Q: What does LAK give for CoCu2 in P-3m1, #164?
A: The density of states within about 0.2 eV of the Fermi level is 0.486 states/eV per atom, the mean Fermi velocity is 5.524 10⁵ m/s, the spin polarisation near the Fermi level is -43.50 % and the largest spin moment on one atom is 2.041 μB.

Q: What does revTPSS give for RhCo3Al4 in P4/mmm (+2.25% uniaxial strain along [001])?
A: The density of states within about 0.2 eV of the Fermi level is 0.499 states/eV per atom.

Q: What does PBEsol give for Co3NiGa2 in P-3m1 (on the lattice of Rh3NiGa2)?
A: The density of states within about 0.2 eV of the Fermi level is 1.044 states/eV per atom, the spin polarisation near the Fermi level is -38.14 % and the largest spin moment on one atom is 0.995 μB.

Q: What does MS-PBEl give for V3Pd2Pt in P4/mmm, #123?
A: The density of states within about 0.2 eV of the Fermi level is 0.749 states/eV per atom.

Q: What does r²SCAN+SOC give for WAs in I41md, #109?
A: The density of states within about 0.2 eV of the Fermi level is 0.594 states/eV per atom and the mean Fermi velocity is 4.142 10⁵ m/s.

Q: What does r2SCAN give for Pd7Al3 in C2/m, #12?
A: The density of states within about 0.2 eV of the Fermi level is 0.286 states/eV per atom.

Q: What does r2SCAN give for Ta4N5 in I4/m, #87 (-4.5% uniaxial strain along [100])?
A: The density of states within about 0.2 eV of the Fermi level is 0.153 states/eV per atom, the energy relative to the unstrained cell is 40.89 meV/atom and the uniaxial stress, positive in tension is -26.76 GPa.

Task: estimate the LDA result for Hf5Hg4Al in P4/mmm.
Answer: density of states within about 0.2 eV of the Fermi level 0.777 states/eV per atom

Task: estimate the PBEsol result for Ni2AuZn in I4/mmm, #139 (-2.25% biaxial strain in the (001) plane) (remark: doubtful: the average over energy may be far from the value at the Fermi level itself, and can even change the other way).
Answer: density of states within about 0.2 eV of the Fermi level 0.890 states/eV per atom

Task: estimate the HSE06 result for W2Co3PtNi2 in Pmm2 (on the lattice of Fe2Co3PtNi2).
Answer: density of states within about 0.2 eV of the Fermi level 0.656 states/eV per atom

Task: estimate the SCAN+rVV10 result for In2GaS in Cmcm, #63.
Answer: density of states within about 0.2 eV of the Fermi level 0.357 states/eV per atom

Q: What does PBEsol give for FeCo3Au3 in Cm, #8 (+3% uniaxial strain along [100])?
A: The density of states within about 0.2 eV of the Fermi level is 0.852 states/eV per atom, the spin polarisation near the Fermi level is -61.46 %, the largest spin moment on one atom is 2.750 μB, the energy relative to the unstrained cell is 3.279 meV/atom and the uniaxial stress, positive in tension is 2.737 GPa.